With TASK, we obtain for A15 Ta3Au [Pm-3n] (+2.4% uniaxial strain along [110]) a density of states within about 0.2 eV of the Fermi level of 1.184 states/eV per atom.

With LAK, we obtain for AsCa3Hg2P3 [#8] a density of states within about 0.2 eV of the Fermi level of 0.032 states/eV per atom.

With GAM, we obtain for Co2Pd3Ni3 [Pmmm] a density of states within about 0.2 eV of the Fermi level of 1.760 states/eV per atom, a spin polarisation near the Fermi level of -83.98 % and a largest spin moment on one atom of 2.106 μB.

Calculations on Ag4InPt [#187] with GGA-PBEsol yield a density of states within about 0.2 eV of the Fermi level of 0.350 states/eV per atom.

Calculations on Ni2CuIn2 [P3m1] with GGA-PBEsol yield a density of states within about 0.2 eV of the Fermi level of 0.567 states/eV per atom.

Calculations on HfV3C3Si [R3m] with HSE yield a density of states within about 0.2 eV of the Fermi level of 0.411 states/eV per atom.

Calculations on C3Si5 [#115] with GGA-PBEsol (remark: doubtful) yield a density of states within about 0.2 eV of the Fermi level of 0.294 states/eV per atom.

With r²SCAN, we obtain for Al3Cu3MoNb [#25] (+2.4% uniaxial deformation along [001], cell otherwise fixed) a density of states within about 0.2 eV of the Fermi level of 0.548 states/eV per atom, an energy relative to the unstrained cell of 4.110 meV/atom and a uniaxial stress, positive in tension of 3.958 GPa.

Calculations on CTi6 [#162] with r2SCAN+SOC yield a density of states within about 0.2 eV of the Fermi level of 0.743 states/eV per atom.

With r²SCAN, we obtain for LuNiPb [#186] a density of states within about 0.2 eV of the Fermi level of 0.706 states/eV per atom.

Calculations on AgCu3Ru2 [#38] (uniaxially strained by +1.5% along [001]) with rMS-RPBEl yield a density of states within about 0.2 eV of the Fermi level of 1.123 states/eV per atom.

Calculations on Al4Ba [#139] with GGA-PBEsol yield a density of states within about 0.2 eV of the Fermi level of 0.279 states/eV per atom.